Computed values

PBE run on NbVS₄ (space group Cmmm, No. 65) finished: density of electronic states g(E) within roughly 0.2 eV on either side of the Fermi level = 0.705 states/eV per atom, degree of spin polarisation around EF = 24.68 %, largest local magnetic moment (spin contribution) = 0.846 μB
r²SCAN run on HgK₄P₂ (space group R3̄m, No. 166) finished: effective mass of electrons = 0.31 m_e
PBE run on ZnS (space group P6₃/mmc, No. 194) finished: mass per unit volume = 4.809 g/cm3, average nearest-neighbour interatomic distance = 2.562 angstrom, unit-cell edge length a = 3.625 angstrom, c lattice constant = 5.915 angstrom, shortest interatomic distance involving Zn = 2.562 angstrom; vs experiment: ZnS (wurtzite, P63mc): density 4 g/cm³ (293 to 298 K)
PBEsol run on PbRu₄Si₃ (space group R3, No. 146) (remark: doubtful) finished: Voigt–Reuss–Hill shear modulus = 83.82 GPa, Hill-averaged Young's modulus = 219.8 GPa, second-order elastic constant C11 = 317.7 GPa, second-order elastic constant C12 = 146.1 GPa, second-order elastic constant C13 = 129.2 GPa, second-order elastic constant C33 = 300.5 GPa